DFT results

MgTlAlSeTe3 [P1] | DFT-PBEsol | CBM effective mass 0.30 m₀
hexagonal Al$_{3}$InTe$_{4}$ [No. 186] | r²SCAN+D3(BJ) | CBM effective mass 0.37 m₀
trigonal Sn$_{2}$SiS$_{2}$Se$_{4}$ [No. 156] | r²SCAN+D3(BJ) | CBM effective mass 0.50 m₀
rhombohedral Sn$_{2}$CaBr$_{6}$ [No. 166] | DFT (LDA) | CBM effective mass 0.38 m₀
rhombohedral AlGa$_{2}$In$_{2}$P$_{5}$ [No. 160] | BEEF-vdW | CBM effective mass 0.09 m₀
orthorhombic Cd$_{3}$Mg$_{2}$Se$_{2}$Te$_{3}$ [No. 44] | DFT (r2SCAN) | CBM effective mass 0.15 m₀
triclinic PuCs$_{2}$Br$_{3}$Cl$_{3}$ [No. 1] | DFT (r2SCAN) (remark: doubtful) | CBM effective mass 2.96 m₀
trigonal CoSrO$_{6}$I [No. 149] | PBEsol+U | CBM effective mass 0.76 m₀
Mg3Zn3S5Se [P3m1] | DFT (r2SCAN) | CBM effective mass 0.22 m₀
tetragonal Ga$_{2}$In$_{5}$As$_{7}$ [No. 119] | r²SCAN+D3(BJ) (remark: doubtful: the gap is so narrow that the bands may be inverted) | CBM effective mass 0.02 m₀
LaAuOS [Cmme] | DFT-PBEsol | CBM effective mass 0.30 m₀
triclinic Pd$_{2}$SiGeS$_{8}$ [No. 2] | DFT-PBEsol (remark: doubtful) | CBM effective mass 0.45 m₀
Ga6PAs4Sb [Pmm2] | DFT (r2SCAN) | CBM effective mass 0.05 m₀
tetragonal AgSrSeCl [No. 129] | DFT (r2SCAN) | CBM effective mass 0.27 m₀
rhombohedral ScAl$_{3}$O$_{6}$ [No. 148] | DFT (LDA) | CBM effective mass 0.47 m₀
tetragonal AgLi$_{2}$NaI$_{4}$ [No. 121] | optB88-vdW | CBM effective mass 0.33 m₀
tetragonal SnCdNaCsS$_{4}$ [No. 82] | MS0 | CBM effective mass 0.34 m₀
rhombohedral MgSr$_{4}$Se$_{5}$ [No. 166] | DFT-PBEsol | CBM effective mass 0.40 m₀
trigonal GaNaSbH [No. 156] | vdW-DF2 | CBM effective mass 0.03 m₀
tetragonal TaRb$_{2}$SCl$_{5}$ [No. 107] | DFT-PBEsol (remark: doubtful) | CBM effective mass 1.52 m₀
trigonal ZnCd$_{3}$Se$_{3}$Te [No. 156] | DFT (LDA) | CBM effective mass 0.06 m₀
CsBe4P3 [P4/mmm] | DFT (LDA) | CBM effective mass 0.36 m₀
Bi4P2S3 [P-3m1] | sX-LDA | CBM effective mass 0.13 m₀
triclinic BiTlNa$_{2}$I$_{4}$Br$_{2}$ [No. 1] | r²SCAN+D4 (remark: doubtful) | CBM effective mass 0.87 m₀
tetragonal Ca$_{2}$GeTe$_{2}$F$_{2}$ [No. 115] | SCAN+rVV10 | CBM effective mass 1.63 m₀
monoclinic Al$_{2}$GaN$_{2}$P [No. 8] | MGGAC | CBM effective mass 0.34 m₀
Na3AuC4N4 [R3c] | hybrid DFT (HSE06) (remark: doubtful) | CBM effective mass 8.48 m₀
monoclinic Ba$_{2}$CN$_{2}$BrI [No. 8] | DFT (LDA) | CBM effective mass 0.42 m₀
monoclinic BiYS$_{2}$Se [No. 10] | rev-vdW-DF2 (remark: doubtful) | CBM effective mass 0.31 m₀
K4SeS5 [Cm] | r²SCAN+D4 | CBM effective mass 0.58 m₀
orthorhombic In$_{2}$CaS$_{4}$ [No. 66] | LMBJ | CBM effective mass 0.38 m₀
Sr2Hf3O8 [C2/m] | DFT (r2SCAN) (remark: doubtful) | CBM effective mass 1.36 m₀